Computed values

r2SCAN predicts that TiNbN₂ in P6₃/mmc, No. 194 has a shear elastic modulus of 182 GPa and a tensile modulus of 456 GPa. r2SCANh gives Ba2Sr6YbS9 in P-31m a D_calc of 4.13 g/cc and an E_hull (compound itself excluded from the hull) of 28 meV/atom. r2SCAN predicts that Mg₂Cu in I4/mcm, No. 140 has a formation enthalpy of -0.1 eV/atom. Experiment gives Mg2Cu (Fddd) a formation enthalpy of -28.8 kJ/mol (298 K). r2SCAN predicts that Mg2Hg2OF6 in Fd-3m has a bulk modulus of 110 GPa. r2SCAN+rVV10 gives Hf₅Ti₁₁O₃₂ in I-4m2, No. 119 a volume per atom of 12 Å^3/atom. PET-MAD, on structures that it relaxed and DFT didn't gives the NaHf₂Ta₄Bi₂(001) surface in I4/mmm, No. 139 (remark: on (001), next to Hf and Ta) a H₂ dissociation final-state energy E_FS (adjacent fragments, ML potential energies and geometries) of 0.11 eV. r2SCAN predicts that the Pd₃Ga(10-10) surface in P6₃/mmc, No. 194 has an E_vac − E_F of 4.8 eV. the study of doping limits (r2SCAN+rVV10, against HSE06's band edges) gives Ga₂SbP in I-42d, No. 122 a p-type Fermi-level pinning energy above the valence-band maximum of -0.84 eV and an n-type doping limit below the conduction band minimum of 0.12 eV.